compound  case  functional  remark  isotropic ⁵⁵Mn hyperfine coupling a [MHz]  axial ⁵⁵Mn hyperfine coupling b (A∥ = a + 2b) [MHz]
gallium mononitride  Cd-Mn pair (Cd_Ga–Mn_Ga), charge -1, spin 2, about Cs symmetry, nucleus: Mn with 4 N at 1.87 to 2.01 Å, part of the defect and with the most spin  r2SCAN on HSE06 geometries  transition-metal guests' couplings missed their lab check; the orbital term is left out, and may be large  -72.1  -18.6